Calculated properties

PET-MAD (a learned potential) run on O on Cu(111) under +6% strain finished: E_ads(O) at 1/4 ML = -2.98 eV, differential E_ad of O (θ from 1/4 to 1/2 ML) = -1.91 eV, energy of adsorption of additional oxygen from 1/2 up to 1 monolayer coverage = -0.215 eV, ω_⊥ of adsorbed O at θ = 1/4 ML = 394 cm^-1
r2SCAN (VASP) run on O/V(1 ML)/Ru/V(110) system subjected to -4.95% strain finished: E_ads(O) at 1/4 ML = -5.56 eV, differential E_ad of O (θ from 1/4 to 1/2 ML) = -4.29 eV, energy of adsorption of additional oxygen from 1/2 up to 1 monolayer coverage = -3.40 eV
HSE06 (VASP) run on +0.8%-strained Mo/Rh/Ir(111) surface (one Mo layer) with adsorbed oxygen finished: E_ads(O) at 1/4 ML = -4.38 eV, work-function change Δφ at 1/4 monolayer = -0.39 eV
PET-MAD (a learned potential, free layers: 1, layers: 3) run on O on V(110) under -4.9% strain finished: E_ads(O) at 1/4 ML = -6.42 eV, differential E_ad of O (θ from 1/4 to 1/2 ML) = -5.28 eV, energy of adsorption of additional oxygen from 1/2 up to 1 monolayer coverage = -4.02 eV, ω_⊥ of adsorbed O at θ = 1/4 ML = 554 cm^-1